Computed values

Fe ad-cluster of 5 atoms on Ir(111), minimum-energy surface-parallel geometry | r2SCAN+rVV10 | shortest Fe-Fe bond length in the cluster: 2.54 Å | closest contact with a surface Ir atom: 2.44 Å | sum of the Bader charges of the cluster atoms: 2.28 e | Σm_Hirshfeld over the cluster atoms (spin only): 3.1 Bohr magnetons | cluster–substrate binding energy excluding the relaxation of the detached cluster (positive = bound): 15.49 eV
a 5-atom Fe cluster on Ta(110), lowest heaped or upright form | r2SCAN+rVV10 | shortest Fe-Fe bond length in the cluster: 2.25 Å | closest contact with a surface Ta atom: 2.49 Å | sum of the Bader charges of the cluster atoms: -1.20 e | Σm_Hirshfeld over the cluster atoms (spin only): 14.4 Bohr magnetons | cluster–substrate binding energy excluding the relaxation of the detached cluster (positive = bound): 12.94 eV
a 3-atom Fe cluster on bare wurtzite ZnO(10-10), lowest flat-lying form | r2SCAN+rVV10 | shortest Fe-Fe bond length in the cluster: 2.28 Å | closest contact with a surface O atom: 1.93 Å | sum of the Bader charges of the cluster atoms: 0.95 e | Σm_Hirshfeld over the cluster atoms (spin only): 9.8 Bohr magnetons | cluster–substrate binding energy excluding the relaxation of the detached cluster (positive = bound): 4.84 eV